Calculated properties

LDA on r2SCAN+rVV10 geometries predicts that a free-standing (001) film of 2 cation layers cut from tetragonal (P42/nmc) ZrO2 (indexed on a 3.6 × 3.6 × 5.2 Å cell, with 2 H2O taken up on each face per 26 Å² cell) (remark: not checked against measurements; the film left that phase as it relaxed, and what it became depends on the search; sensitive to the arrangement of H) has an unsigned vacuum potential jump ΔV_vac between opposite faces of 0.00 eV.